PuFe2 (Fd-3m): calculated and measured properties

Net moment
- experiment: 0.757 μB (saturation moment per atom, cubic Laves phase (MgCu2 type), magnetization)
- calculated, r²SCAN: 0.35 μB/atom

Density
- experiment: 12.53 g/cm³ (Cu2Mg type, X-ray)
- calculated, r²SCAN: 12.19 g/cm³